Computed values

According to r²SCAN, Al3MgZr3 [P-6m2, hexagonal] has a net magnetization of 0.0 Bohr magnetons per atom. At the r²SCAN level, the (130) surface of AlMnSi [C2/c, monoclinic] (NM calculation) shows a surface energy of 2.0 J m⁻². At the r²SCAN level, the (10-11) surface of BiMg2O6Ta [R3, rhombohedral] shows a surface energy of 1.1 J m⁻². According to QSGW, In2N7P3 [P-421m, tetragonal] has a theoretical VBM–CBM gap of 3.9 eV. At the r²SCAN+rVV10 level, the (001) surface of Br2ClPr [P21/m, monoclinic] (remark: 4f levels left out) shows a CBM depth below vacuum (semi-local functional) of 3.62 eV and a semilocal ionisation potential IP = E_vac − E_V of 7.61 eV. According to GGA-PBEsol, InLaNi [Pnma, orthorhombic] has a net magnetization of 0.0 Bohr magnetons per atom. According to r²SCAN, N3Sc4Sn2 [P-3m1, trigonal] has an E_f of -1.5 eV per atom. According to r²SCAN, the (0001) surface of Ta3C2S2 [P-3m1] has a surface energy of 0.1 J m⁻². According to r²SCAN, the (331) surface of NiSiZn [F-43m, cubic] (NM calculation) has a surface energy of 1.4 J m⁻². At the r²SCAN level, the (0001) surface of C4Cu4Ni [P-3m1, trigonal] (slab: large) shows an E_ad of O using r²SCAN of 3.50 eV, an adsorption energy of OOH calculated with the r²SCAN functional of 5.00 eV and a difference in adsorption energy (O minus OOH) at the r2SCAN level of -1.50 eV. At the HSE06 level, HfMoO10V2 [Pmn21, orthorhombic] shows a theoretical VBM–CBM gap of 3.4 eV. According to r²SCAN, the (0001) surface of Mo4N7V2 [P63/mcm, hexagonal] has a vacuum work function of 3.5 eV. At the r²SCAN level, the (0001) surface of Ni2PdPt2 [R-3m] shows a surface energy of 1.1 J m⁻². According to G0W0 from r²SCAN, As2BeSi [Pmc21, orthorhombic] (start: r²SCAN) has a minimum direct G0W0 band gap (r2SCAN starting point) of 1.85 eV and a lowest direct bandgap relative to the fundamental bandgap (one-shot GW from r2SCAN) of 0.27 eV. According to r²SCAN, the (0001) surface of Y2CdGa3Ge [P-3m1] has a vacuum work function of 3.8 eV. According to r²SCAN, Au2Pd [P-3m1, trigonal] has a volume of 17 Å³/atom. According to HSE06, Na2Si2O5 (disodium disilicate) [Pbcn, orthorhombic] has a theoretical VBM–CBM gap of 6.3 eV. According to r²SCAN, LiV6O7 [R-3m] has a volume of 10 Å³/atom. According to r²SCAN+rVV10, the (0001) surface of SnS2 [P-3c1] has a surface energy of 0.1 J m⁻². According to band alignment in G0W0 (on r²SCAN's bands), the (0001) surface of LaNaO12Si2Te2 [P312, trigonal] has an IP (G0W0, most stable surface) of 8.12 eV and an electron affinity χ of the lowest-energy surface from G_0W_0 of 1.63 eV. According to r²SCAN+rVV10, the (112) surface of Pb2Te3 [C2/c, monoclinic] has a surface energy of 0.4 J m⁻². At the r²SCAN+rVV10 level, AsGaSi2 [R3m, rhombohedral] shows an E_f of -0.2 eV per atom. At the r²SCAN+rVV10 level, CrCsTe [P4/nmm, tetragonal] shows a volume of 33 Å³/atom. At the r²SCAN level, the (023) surface of Be2SiV3 [Cmcm, orthorhombic] shows a surface energy of 3.0 J m⁻².